## tetragonal Fe₂Ir₂Mn₂AlGa [P-4m2, No. 115]
DFT (LDA) results
remark: doubtful
magnetocrystalline anisotropy energy (positive for an easy axis): 0.004 meV atom⁻¹
MAE per unit volume (positive for easy-axis anisotropy): 0.057 MJ/m³
atomic orbital magnetic moment (most magnetic element): -0.038 μ_B
ΔE_mix vs. F-43m FeIrMnGa and F-43m FeIrMnAl: -1.520 meV atom⁻¹

## orthorhombic BaAg₂VS₄ [I222, No. 23], (010) surface, slab thickness = 7.0 Å
DFT-PBEsol results
total magnetic moment per atom: 0.12 Bohr magnetons per atom

## tetragonal MgCd₂HgSe₄ [I-42m, No. 121], Bi_Mg defect, 1 out of 4
DFT-r2SCAN results
lattice parameter a: 6.164 Å
cell length c: 12.32 Å
average distance from the dopant site to its 4 nearest neighbors: 2.835 Å
relative change in volume per atom: 3.293 %

## monoclinic V₃Co₇ [C2/m, No. 12], (100) surface, slab thickness = 6.2 Å
EV93 results
remark: doubtful
work function: 3.45 eV

## rhombohedral Cd₃Zn₂Se₄Te [R3m, No. 160], neutral V_Zn defect (next to 3 Se and 1 Te), 40-atom supercell
vdW-DF2 results
calculated highest occupied to lowest unoccupied eigenvalue gap: 0.000 eV

## rhombohedral Ti₂V₃Fe [R-3m, No. 166], Mn_Ti defect, 1 out of 8
r²SCAN+rVV10 results
density of electronic states g(E) within roughly 0.4 eV on either side of the Fermi level: 0.837 states/eV per atom
spin polarization near the Fermi level: 21.11 %
maximum local spin moment: 3.431 μ_B

## orthorhombic MnFe₁₄Ge [Cmmm, No. 65], neutral V_Fe defect (site 3 of 6), 32-atom supercell, elemental reference states
DFT-PBEsol results
defect formation energy: 1.40 eV

## monoclinic HfTa₂MoC₄ [C2/m, No. 12], (010) surface, slab thickness = 4.7 Å
rMS-RPBEl results
work function: 3.79 eV

## monoclinic HfZrCoSi₂ [C2/m, No. 12], (010) surface, slab thickness = 7.7 Å
PET-OMat-S (machine-learned potential) results
surface energy σ: 2.25 J/m^2

## orthorhombic CsPbIBr₂ [Cmc2₁, No. 36]
PET-OMAD-S (machine-learned potential) results
volume per atom: 39.7 Å^3/atom

## TaNb7As2P6 [Cm], neutral Nb vacancy (site 2 of 7), 32-atom cell
DFT-r2SCAN results
density of electronic states g(E) within roughly 0.4 eV on either side of the Fermi level: 0.420 states/eV per atom

## rhombohedral La₈As₃PSe₄ [R-3m, No. 166], Br_Se defect (site 1 of 2), 1 out of 8
BEEF-vdW results
density of electronic states g(E) within roughly 0.4 eV on either side of the Fermi level: 0.540 states/eV per atom